DFT results

HSE06-D3(BJ)//r2SCAN+rVV10 with a ωB97M-V cluster correction run on amorphous Si3N4 functionalized with NH2 (4.3/nm²) and NH (4.3/nm²), etch step (*N)SiF3 + HF(g) + H2O(g) → *NH + H2O(g) + SiF4(g) (HF breaking the last Si-N back bond, with H2O as the proton's relay; once the site has reacted with 2 HF; the site also has a dative bond to *NH2), at the Si that starts bonded to F at 1.61, F at 1.61, F at 1.63, N at 1.72 and N at 2.15 Å, whose 1.72 Å bond breaks, 1.16 nm² cell (remark: not checked against measurements; one patch of a glass that a learned potential made; one site of one small amorphous model; the surface is metastable, as it has a lower form) finished: total binding energy of the two coadsorbed reactants relative to the free molecules and surface (negative if bound) = -1.26 eV
DFT-HSE06 run on rutile tin(IV) oxide, Os-for-Sn substitution (Os_Sn), charge +1, spin 3/2, about D2h symmetry, nucleus: Sn with 6 O at 2.05 to 2.13 Å, 3.74 Å from the atom with the most spin, mean of 4 alike (remark: the isotropic part lacks core polarization) finished: isotropic ¹¹⁹Sn hyperfine coupling constant A_iso = -20.6 MHz, anisotropic ¹¹⁹Sn hyperfine coupling constant b (A∥ = a + 2b) = -1.54 MHz
DFT-PBEsol run on a-SiO2 surface at a coverage of 4.1 OH/nm², band of the symmetric C-H stretch of CH2 bonded to C and N (the higher in wavenumber of 2 such; one mode per cell) at the reacting site before the step (O)2Hf(NEtMe)2* + H2O → (O)2Hf(NEtMe)(OH)* + HNEtMe (earlier: Hf(NEtMe)4 binds at O-H and loses NEtMe as HNEtMe, then the grafted group loses NEtMe as HNEtMe to another O-H), 1.5 nm² cell (remark: not checked against measurements; one small patch, and a learned potential made the glass; rough, from few k-points) finished: IIR per cell (in-plane, x + y) = 42 km/mol
r2SCAN+rVV10 run on a shorted capacitor of wurtzite Al0.67Sc0.33N (0001) between Mo(110) electrodes, 8 cation planes thick, ordered alloy with zigzag chains of the rarer cation, bcc Mo strained to fit the film, single domain, with 1/3 O added for each outermost cation at its top interface, polarized away from the top interface (remark: not checked against measurements; an interface reacted) finished: out-of-plane zero-field polarization of the structure at the film center, relative to the layered hexagonal phase = 106.9 μC cm⁻², electric flux density at the center of the film = 106.9 μC cm⁻², εzz at the film center (relative to bulk at the same in-plane lattice) = 0.1 %
RPBE on r2SCAN geometries run on niobium in place of an molybdenum atom in amorphous MoN, mean over sites (remark: not checked against measurements; a learned potential made the glass; sites were chosen for an easy hop of the host's atom) finished: Em (hop into adjacent Mo vacancy) = 0.90 eV
optB88-vdW//rev-vdW-DF2 run on dissociation of adsorbed (CH3)2NNH2 into adsorbed CH3N(CH2)NH2 and H on the Rh(111) surface precovered with 1.9 MeCp ligands per nm², 1.57 nm² cell (remark: the same calculation in rev-vdW-DF2 missed its lab check on clean surfaces' barriers; the clean surface's cell may differ in width) finished: transition-state destabilization relative to the clean surface, both energies referenced to the gas (positive = less stable) = 0.37 eV
DD-PBE0 on HSE06 geometries run on AlN (aluminium nitride), defect pair of a Ti-for-Al substitution and a Si-for-Al substitution (Ti_Al–Si_Al), charge +1, spin 1/2, about C1 symmetry, nucleus: Ti with 4 N at 1.95 to 2.06 Å, part of the defect and with the most spin (remark: transition-metal guests' couplings missed their lab check; much of the isotropic part may be the PAW potential's error; the orbital term is left out, and may be large) finished: A_iso(⁴⁷Ti) = 35.3 MHz
DFT-HSE06 run on Cl-decorated V_N near the interface between Si3N4 and the polar Al0.25Ga0.75N surfaces, 1.2 Å into the amorphous Si3N4 from interface 1, the metal face, (0001), of Al0.25Ga0.75N against Si3N4 (remark: one site in one model) finished: net magnetic moment (spin only) in charge state 0 = 0.00 Bohr magnetons, Cl–Si bond length, the shortest bond of the Cl atom, in charge state 0 = 2.128 Å, q_IAO(Cl), charge state 0 = -0.16 e
DFT-HSE06 run on ZnO (zinc monoxide), Ir-for-Zn substitution (Ir_Zn), charge 0, spin 3/2, about C3v symmetry, nucleus: Zn with 4 O at 1.97 Å, 3.31 Å from the atom with the most spin, mean of 3 alike (remark: the isotropic part lacks core polarization) finished: ⁶⁷Zn isotropic hyperfine interaction A_iso = -0.55 MHz, ⁶⁷Zn anisotropic hyperfine constant b (A∥ = a + 2b) = -0.14 MHz
TASK run on a regular Hf atom (as a self-trapping site) near the interface of HfO2/SiO2 on Si(110), 0.5 Å into the amorphous SiO2 from interface 3, the second interface of SiO2 with HfO2, at a site bonded to 5 O (remark: one site in one model; shallow levels aren't counted) finished: charge state stable for all Fermi levels in the Si band gap = 0.00 e
r2SCAN on HSE06 geometries run on 4H-carborundum, Pt-for-Si substitution (Pt_Si), 4H polytype, charge 0, spin 1, on the hexagonal site of Si, about Cs symmetry, nucleus: C with 4 Si at 1.88 to 1.89 Å, 4.76 Å from the atom with the most spin (remark: the ground state is unsure) finished: integrated spin magnetization in the atom's Voronoi volume = 0.026 electrons
r2SCAN+rVV10//rev-vdW-DF2 run on the reaction HI* → H* + I* on Ru(0001) precovered with 1.3 hfac per nm², 1.59 nm² cell, hfac: hexafluoroacetylacetonate (remark: the same calculation in rev-vdW-DF2 missed its lab check on clean surfaces' barriers; the clean surface's value is doubtful; the saddle is mainly another motion than the bond's breaking; the clean surface's cell may differ in width) finished: transition-state destabilization relative to the clean surface, both energies referenced to the gas (positive = less stable) = -0.18 eV